DFT results

## Co7Ir (space group Fm-3m, #225)
LDA (VWN) results
near-Fermi-level density of states (DOS, window half-width ≈ 0.2 eV): 1.402 states/eV per atom
spin polarization around the Fermi energy: -45.47 %
highest spin magnetic moment among all atomic sites: 1.882 μB

## H6IrK2Li (space group P-3m1, #164)
DFT-HSE06 results
calculated Eg (direct): 4.662 eV

## CdMgSb4Si2 (space group I-4, #82)
DFT-PBEsol results
formation enthalpy: 0.03 eV/atom

## Mo3S2Se3Te (space group Cm, #8)
rVV10 results
hole effective mass (harmonic mean over directions): 1.025 m_e
GH: 25.31 GPa
E_Hill: 64.80 GPa
frequency of the highest optical mode at Γ in the computed cell: 390.8 cm⁻¹
alloy formation enthalpy from the Cm parent compounds MoSSe and MoTeSe: 0.730 meV/atom
Poisson's ratio (Hill): 0.280

## CaCd2Cs2Te4 (space group C2/m, #12)
PBEsol+D3 results
electron band mass: 0.20 m_e

## Au3Li (space group P4/mmm)
DFT-PBEsol results
remark: doubtful
mean Fermi speed: 10.04 10⁵ m/s

## CoMn2Sn (space group F-43m, #216), (111) plane strained biaxially by +2%, remaining dimensions unchanged
MS-PBEl results
near-Fermi-level density of states (DOS, window half-width ≈ 0.2 eV): 0.431 states/eV per atom
mean Fermi speed: 4.478 10⁵ m/s
energy relative to the unstrained structure: 6.972 meV/atom
mean biaxial stress (tension positive): 4.892 GPa

## HfZr3Pd2 (space group P4mm)
DFT-PBEsol results
formation enthalpy: -0.50 eV/atom

## LiNaCl2 (space group I-42d)
DFT-PBEsol results
stiffness matrix element C13: 19.68 GPa
stiffness matrix element C33: 18.34 GPa
stiffness matrix element C44: 8.96 GPa
Poisson's ratio (Hill): 0.401
longitudinal wave velocity of the polycrystalline aggregate: 3.811 km s⁻¹
polycrystalline shear wave velocity: 1.549 km s⁻¹

## AgSnY2 (space group Amm2, #38)
DFT-HSE06 results
formation enthalpy: -0.62 eV/atom

## HfIn3Sc2 (space group P4/mmm, #123)
PET-OMAD-S (machine-learned potential) results
GH: 42.19 GPa
E_Hill: 107.4 GPa
stiffness matrix element C11: 122.3 GPa
stiffness matrix element C12: 47.01 GPa
stiffness matrix element C13: 63.38 GPa
stiffness matrix element C33: 116.8 GPa

## B6Ge (space group R-3m)
SCAN+rVV10 results
near-Fermi-level density of states (DOS, window half-width ≈ 0.4 eV): 0.115 states/eV per atom

## B2 calcium telluride
PBE0 results
calculated Eg (direct): 1.062 eV

## NiAs-type IrSn (space group P6_3/mmc, #194), pressure: 3 GPa
DFT-r2SCAN results
frequency of the lowest Γ-point optical mode (negative values denote imaginary frequencies): 107.5 cm⁻¹

## V5Si (space group Cmmm)
PET-OMat-S (machine-learned potential) results
atomic volume: 13.2 Å^3/atom

## HTeY (space group P-6m2, #187), [0001] axis strained by -3.6%, remaining dimensions unchanged
PBEsol+SOC results
calculated energy gap: 1.08 eV

## As2Ga2In5P5 (space group R3m, #160), under biaxial strain of -1.5% in the (0001) plane
DFT-r2SCAN results
frequency of the lowest Γ-point optical mode (negative values denote imaginary frequencies): 30.59 cm⁻¹

## BrFSn (space group P4/nmm, #129)
DFT-HSE06 results
calculated Eg (direct): 3.364 eV

## Al5GaSb6 (space group P-4m2, #115)
DFT (LDA) results
calculated Eg (direct): 0.812 eV

## Hg3Mg2S4Se (space group R3m, #160)
DFT-HSE06 results
calculated energy gap: 0.90 eV

## Al3BGaP5 (space group R3m, #160)
DFT-HSE06 results
calculated energy gap: 1.66 eV

## Al2As3In2P (space group C2/m, #12), under biaxial strain of +3.6% in the (001) plane
DFT-PBEsol results
calculated energy gap: 0.00 eV

## RbAuTeSe2 (space group C2/c)
DFT-r2SCAN results
atomic volume: 33.0 Å^3/atom

## CdS3Te2Zn4 (space group R3m, #160)
DFT-HSE06 results
remark: without LO-TO splitting
highest Γ-point phonon frequency: 331 cm⁻¹